crystal	space group	system	method	⁶⁷Zn quadrupolar coupling constant CQ [MHz]	spin-up minus spin-down electron count in the atom's Voronoi cell [electrons]
wurtzite OZn	P63mc, #186	Cr(Zn) defect, charge +1, spin 3/2, about Cs symmetry, nucleus: Zn with 4 O at 1.95 to 2.05 Å, 3.21 Å from the atom with the most spin	DD-PBE0 on HSE06 geometries	15.8	0.002